compound; symmetry; theory; electron mass within layers [m_e]; electron density of states mass [m_e]; effective density of conduction states at 300 K [per cm³]; distance to the next conduction band [eV]; hole mass [m_e]; hole mass within layers [m_e]
C13H7CdNO5; P-1, #2; r²SCAN+rVV10; 6.0; 5.3; 3.1e+20; 0.02; 11; 8.9